Na2SrNpTe4 [P2/m] was studied in r²SCAN+rVV10, where its heat of formation equals -1.34 eV per atom.